1. hydroxylated (0001) face of La2O3 in the hexagonal phase with an areal density of 10.0 OH per nm², band of the bend of OH bonded to two La (mixed with the bend of OH bonded to three La; the 3rd highest in wavenumber of 3 such; one mode per cell) at the reacting site before the step O-H* + MoO2Cl2 → O-MoO2Cl* + HCl, lateral cell size 1.2 nm²: rev-vdW-DF2 (remark: such values missed their lab check in r2SCAN+rVV10; one of several forms of this termination) harmonic vibrational frequency 458 cm^-1
2. a-In2O3, O atom (bonded to 4 In; 3.85 Å from the defect) at an O vacancy holding one H (charge +1; as H on metal; the missing O was bonded to 4 In; nearest metals In at 2.3 Å, In at 2.4 Å, In at 2.5 Å, In at 2.5 Å and In at 3.0 Å): HSE06 on r2SCAN geometries (remark: such values missed their lab check; a learned potential made the glass) NQCC C_Q for ¹⁷O -1.32 MHz
3. diamond-cubic Ge (space group Fd-3m, cubic), In–vacancy pair, at the measured lattice, charge -2, spin 1/2, about C2h symmetry, nucleus: Ge with 4 Ge at 2.45 to 2.49 Å, 4.61 Å from the atom with the most spin, mean of 2 alike: r2SCAN on HSE06 geometries (remark: probably depends on the cell's size; sensitive to the k-mesh; the isotropic part lacks core polarization) ⁷³Ge isotropic HF parameter a 1.79 MHz, anisotropic ⁷³Ge hyperfine coupling constant b (A∥ = a + 2b) 0.17 MHz
4. a-In-Ga-O (cation ratio In:Ga = 1:5), Ga atom (neighbours O at 1.80, 1.81, 2.03 and 2.03 Å; nearest metal Ga at 2.76 Å; 2.16 Å from the defect) at an O vacancy (charge +2; the missing O was bonded to 3 Ga; nearest metals Ga at 2.2 Å, Ga at 2.3 Å, Ga at 2.3 Å, Ga at 3.4 Å and In at 3.4 Å): r2SCAN ΔSCF (remark: not checked against measurements; a learned potential made the glass; without the cell's charged background, about 0.2 eV higher per unit of positive charge) gallium 2p core-level binding energy minus its mean value in the film without defects 0.57 eV
5. bare Ta(110), Cl atom (in ClSi; bonded to Si) of reacted Si2Cl6 (split into ClSi (on Ta), 5 × Cl (on Ta) and Si (on Ta)), coverage 0.81 per nm²: RPBE ΔSCF on r2SCAN+rVV10 geometries (remark: not checked against measurements; other products may be lower) Cl 2p3/2 BE shift (after adding the work function of the surface without adsorbates, reference: Cl attached to Si in Si2Cl6 vapor) -2.88 eV
6. clean Si0.25Ge0.75(001)-2×1, band of the twist of SiH2 bonded to C and Si (mixed with the bend of SiH bonded to two Ge and Si; rock of CH3 bonded to Si; one mode per cell) at the reacting site after the step SiH3CH3(g) → SiH2CH3* + H* (at the two atoms of one dimer (bare Si and bare Si)), 2.5 nm² cell: rev-vdW-DF2 (remark: the product may have lower forms) harmonic vibrational frequency 588 cm^-1
7. amorphous multicomponent oxide with In, Ga and Zn cations in a mole ratio of 2:1:1, O atom (bonded to 2 In, 1 Ga and 1 Zn; 3.83 Å from the defect) at interstitial H (charge +1; as a hydroxyl; nearest metals Zn at 2.5 Å, In at 2.6 Å, Zn at 2.7 Å, Ga at 2.9 Å and Zn at 2.9 Å): r2SCAN meta-GGA (remark: such values missed their lab check; a learned potential made the glass; includes a lasting rearrangement of the glass) NQCC C_Q for ¹⁷O -3.76 MHz, asymmetry parameter of the nuclear quadrupole interaction 0.50
8. MgO (space group Fm-3m), C on O's site, net spin 0 μB at charge +6 and 1 μB at charge +5: HISS (remark: it has rearranged away from the named sites; one charge is never the lowest (negative U); an unsure charge correction; such values missed their lab check) full width at half maximum of the emission band at 0 K for electron capture at charge +6 0.74 eV
9. In dangling-bond defect (two In–P back bonds, one In–O) in the interfacial region of Al2O3 on In-terminated InP(001), 0.4 Å into the InP from interface 2, the lower cation-terminated (001) face of InP against Al2O3, total charge 0, reaction: In• + NH3 → In-NH2 + H: RPBE (remark: one path at one site in one model; the released atom ends up bonded, not free; not checked against measurements) relative energy of the transition state (zero: separated neutral dangling bond and NH3 gas molecule) 2.07 eV, final-state energy, EFS, with the bare neutral dangling bond and NH3 in the gas phase as the energy zero 1.33 eV
10. added chlorine atom in amorphous W64B20N16, in one cell, at the most stable site, with nearby atoms W 2.45, W 2.49, W 2.66, W 2.73, N 2.77, N 2.81, N 2.81, N 2.82, W 2.93, W 3.09 Å away: r2SCAN meta-GGA (remark: a most stable site has a host atom moved to another place, and a lower one may have been missed; a learned potential made the glass) lowest of the three local vibrational mode (LVM) frequencies of Cl in the frozen host 190 cm^-1, median of the three chlorine vibration frequencies in the frozen-host approximation 268 cm^-1, ω_max of the three Cl vibrational modes in the frozen-host approximation 306 cm^-1
11. Si(001)-2×1 surface without adsorbates, band of the Ge-C stretch of CH3 bonded to Ge (mixed with the twist of GeH2 bonded to C and Si; 2 modes per cell) at the reacting site after the step GeH3CH3(g) → GeH2CH3* + H* (at the two atoms of one dimer (bare Si and bare Si)), lateral cell size 2.4 nm²: rev-vdW-DF2 (remark: not checked against measurements; the product may have lower forms) per-cell infrared absorption intensity for light polarized normal to the surface 7.9 km/mol
12. a-Ga-Zn-O (cation ratio Ga:Zn = 1:2), Zn atom (with a share of the trapped electrons; neighbours O at 2.03 and 2.05 Å; nearest metal Zn at 2.64 Å; 2.63 Å from the defect) at interstitial H (charge -1; as a hydroxyl; nearest metals Zn at 2.4 Å, Zn at 2.6 Å, Zn at 2.6 Å, Zn at 2.6 Å and Zn at 2.7 Å): HSE06 on r2SCAN geometries (remark: such values missed their lab check; a learned potential made the glass; metals trap two of the electrons, and in HSE06 such forms are almost never as stable as charge +1; includes a lasting rearrangement of the glass) ⁶⁷Zn NQCC (C_Q) 35.6 MHz, asymmetry parameter of the nuclear quadrupole interaction 0.47